{"compound": "monoclinic indium gallium zinc oxide", "space_group": "P2/m", "system": "indium antisite on the gallium site, Ga and Zn ordered in rows, charge 0, atom: O with 4 In at 2.08 to 2.22 Å, 2.1 Å from the defect", "method": "PBEsol ΔSCF on r²SCAN geometries", "remark": "such values missed their lab check", "ΔEB(O 1s) relative to the same site in the perfect lattice [eV]": 0.06, "O 1s core-level binding energy shift relative to the average over O sites in the perfect crystal [eV]": -0.06}